DFT results

a parallel bilayer of GaS midway between AbbA BccB and AbbA CaaC stacking (at +4% biaxial strain, sites lettered from the bottom, anions in capitals) was studied in HSE06-D3(BJ) on r²SCAN+rVV10 geometries (remark: not checked against measurements; sensitive to the layer spacing, which this method didn't relax), where its energy relative to AbbA BccB stacking equals 22.42 meV per unit cell.

a parallel bilayer of GaSe-type InTe midway between AbbA BccB and AbbA CaaC stacking (sites lettered from the bottom, anions in capitals) was studied in r²SCAN+rVV10 (remark: not checked against measurements), where its energy relative to AbbA BccB stacking equals 22.06 meV per unit cell and its interlayer spacing between the facing atomic planes equals 3.550 Å.